* TiV<sub>2</sub>Mo intermetallic (space group F-43m, #216), Ag substitutional on Mo (Ag<sub>Mo</sub>), Ag doping level: 12.5%: DFT-r2SCAN D(E) averaged from about 0.4 eV below to about 0.4 eV above E<sub>F</sub> 1.443 states/eV per atom
* dizirconium carbide (Zr<sub>2</sub>C) (space group P-3m1, #164), Ti substitutional on Zr (TiZr), Ti doping level: 12.5%: DFT-PBEsol D(E) averaged from about 0.4 eV below to about 0.4 eV above E<sub>F</sub> 0.842 states/eV per atom
* Zr<sub>2</sub>Pt<sub>9</sub>Sn intermetallic (space group P4/mmm, #123), neutral Sn antisite on the Pt site (SnPt) (site 2 of 4), 24-atom supercell: r²SCAN+SOC D(E) averaged from about 0.4 eV below to about 0.4 eV above E<sub>F</sub> 0.500 states/eV per atom
* MnCo<sub>2</sub>Ga<sub>4</sub> intermetallic (space group P4/mmm, #123): DFT-PBEsol (remark: doubtful: it relaxed to a cell whose proportions differ from the given one's by over 8%) D(E) averaged from about 0.4 eV below to about 0.4 eV above E<sub>F</sub> 0.615 states/eV per atom, largest local magnetic moment (spin contribution) 2.086 Bohr magnetons
* Pd<sub>7</sub>Cu<sub>2</sub> intermetallic (space group P-31m, #162): r²SCAN+D3(BJ)-ATM D(E) averaged from about 0.4 eV below to about 0.4 eV above E<sub>F</sub> 1.253 states/eV per atom
* Mg3Y2Cu (space group P63/mmc): DFT-r2SCAN D(E) averaged from about 0.4 eV below to about 0.4 eV above E<sub>F</sub> 0.936 states/eV per atom
* Pd<sub>15</sub>CuIn<sub>4</sub> intermetallic (space group P4/mmm, #123), neutral vacancy on the Pd sublattice (VPd) (site 3 of 6), 40-atom supercell: DFT-PBEsol D(E) averaged from about 0.4 eV below to about 0.4 eV above E<sub>F</sub> 0.794 states/eV per atom
* Zr<sub>3</sub>PdZn<sub>8</sub> intermetallic (space group Cm, #8), neutral vacancy on the Zr sublattice (VZr) (next to 3 Pd, 12 Zn and 1 Zr), 36-atom supercell: DFT-r2SCAN D(E) averaged from about 0.4 eV below to about 0.4 eV above E<sub>F</sub> 0.574 states/eV per atom
* Au<sub>4</sub>AgCu<sub>2</sub> intermetallic (space group Pbam, #55), neutral Au antisite on the Ag site (AuAg), 28-atom supercell: DFT-PBEsol D(E) averaged from about 0.4 eV below to about 0.4 eV above E<sub>F</sub> 0.318 states/eV per atom
* NbW<sub>3</sub>S<sub>2</sub>Se<sub>6</sub> (space group Imm2, #44), Al substitutional on W (AlW) (next to 6 Se), 1 out of 6: r²SCAN+D3(BJ) D(E) averaged from about 0.4 eV below to about 0.4 eV above E<sub>F</sub> 0.496 states/eV per atom
* hafnium titanium tantalum nitride Hf<sub>2</sub>TiTaN (space group P4/mmm, #123), Zr substitutional on Hf (ZrHf), 1 out of 12: DFT-HSE06 D(E) averaged from about 0.4 eV below to about 0.4 eV above E<sub>F</sub> 0.485 states/eV per atom
* hafnium zirconium nitride HfZr<sub>2</sub>N (space group Cmc2<sub>1</sub>, #36), neutral vacancy on the N sublattice (VN), 32-atom supercell: N12 D(E) averaged from about 0.4 eV below to about 0.4 eV above E<sub>F</sub> 0.737 states/eV per atom
* tantalum molybdenum vanadium selenide Ta<sub>3</sub>MoVSe<sub>10</sub> (space group R3m, #160): rVV10 D(E) averaged from about 0.4 eV below to about 0.4 eV above E<sub>F</sub> 0.519 states/eV per atom, spin polarization near the Fermi level -5.75 %, largest local magnetic moment (spin contribution) 0.983 Bohr magnetons
* LaYBC<sub>2</sub> (space group I4mm, #107), neutral vacancy on the La sublattice (VLa), 25-atom supercell: r²SCAN+SOC D(E) averaged from about 0.4 eV below to about 0.4 eV above E<sub>F</sub> 0.229 states/eV per atom
* Mo3VSe8 (space group P-6m2), Ga substituting for Mo (site 2 of 2), 1 in 9: DFT-HSE06 (remark: doubtful: the run may have ended in a false, metastable or unconverged electronic or spin state) D(E) averaged from about 0.4 eV below to about 0.4 eV above E<sub>F</sub> 0.179 states/eV per atom, spin polarization near the Fermi level 6.49 %, net μ<sub>spin</sub> per cell 3.002 Bohr magnetons
* lanthanum aluminum silicide LaAl<sub>3</sub>Si (space group I4mm, #107): v2-sregTM D(E) averaged from about 0.4 eV below to about 0.4 eV above E<sub>F</sub> 0.452 states/eV per atom
* TiSn<sub>3</sub>S<sub>4</sub>Te<sub>4</sub> (space group C2/m, #12), neutral Te self-interstitial (Te<sub>i</sub>), 36-atom supercell: DFT-PBEsol D(E) averaged from about 0.4 eV below to about 0.4 eV above E<sub>F</sub> 0.418 states/eV per atom
* hafnium nickel phosphide HfNiP (space group Pnma, #62), Y substitutional on Hf (YHf), 1 out of 8: DFT-PBEsol D(E) averaged from about 0.4 eV below to about 0.4 eV above E<sub>F</sub> 0.486 states/eV per atom
* C11b Cr<sub>2</sub>Al (space group I4/mmm, #139), Zr substitutional on Al (ZrAl), 1 out of 9: DFT-PBEsol D(E) averaged from about 0.4 eV below to about 0.4 eV above E<sub>F</sub> 0.795 states/eV per atom
* IrZnGa<sub>4</sub> intermetallic (space group I4/mcm, #140), neutral vacancy on the Ir sublattice (VIr), 24-atom supercell: vdW-DF D(E) averaged from about 0.4 eV below to about 0.4 eV above E<sub>F</sub> 0.398 states/eV per atom
* Zr<sub>4</sub>CoNiPt<sub>2</sub> intermetallic (space group Pm, #6): DFT-r2SCAN D(E) averaged from about 0.4 eV below to about 0.4 eV above E<sub>F</sub> 0.734 states/eV per atom, G<sub>H</sub> 42.25 GPa, VRH Young's modulus 116.5 GPa, ΔE<sub>mix</sub> vs. Pmc21 Zr<sub>2</sub>CoPt and Pmc21 Zr<sub>2</sub>NiPt -4.834 meV/atom, VRH Poisson's ratio 0.380, polycrystalline longitudinal sound velocity 4.627 km/s
* Mg<sub>2</sub>LaZn<sub>3</sub> intermetallic (space group P6/mmm, #191): r²SCAN+rVV10 D(E) averaged from about 0.4 eV below to about 0.4 eV above E<sub>F</sub> 0.403 states/eV per atom
* WRh3 (space group P63/mmc), Cu substituting for W, 1 in 6: DFT-r2SCAN D(E) averaged from about 0.4 eV below to about 0.4 eV above E<sub>F</sub> 0.795 states/eV per atom
* Hf<sub>2</sub>CrIr intermetallic (space group P4/mmm, #123): PBEsol+SOC D(E) averaged from about 0.4 eV below to about 0.4 eV above E<sub>F</sub> 0.801 states/eV per atom, largest local magnetic moment (spin contribution) 1.163 Bohr magnetons, maximum absolute site-resolved orbital moment m<sub>orb</sub> 0.046 Bohr magnetons